First-principles data

Calculations on a near-interface V_Ga for SiO2 on polar-face GaN (interface 1 (SiO2 on Ga-polar GaN(0001)), 3.3 Å into the GaN) with HSE (remark: one site in one model; shallow levels aren't counted; the defect moves or rebonds away from this site) yield a stable charge with the Fermi level at the VBM of GaN of 3 e and a stable charge with the Fermi level at the CBM of GaN of -3 e. With r²SCAN, we obtain for a Ga dangling bond (backed by three N) with added O near the interface of Si3N4 on the polar faces of GaN (0.6 Å into the GaN from interface 1, the Ga face, (0001), of GaN against Si3N4) (remark: one site in one model; shallow levels aren't counted; a lower structure may be missing; the passivant also bonds to other atoms; the defect moves or rebonds away from this site) a stable charge with the Fermi level at the VBM of GaN of 0.00 e and a stable charge with the Fermi level at the CBM of GaN of -1 e. With HISS, we obtain for oxygen vacancy (V_O) in the vicinity of the HfO2/GaN(0001) interface (4.7 Å into amorphous HfO2 from interface 2 (N face, (000-1), of GaN), site bonded to 3 Hf) (remark: one site in one model; shallow levels aren't counted; a lower structure may be missing) a stable charge with the Fermi level at the VBM of GaN of 2 e and a stable charge with the Fermi level at the CBM of GaN of 0.00 e.